Crystal	Space group	Method	E_form [eV per atom]
CsZnAgS2	Cmme, no. 67	PBEsol	-0.79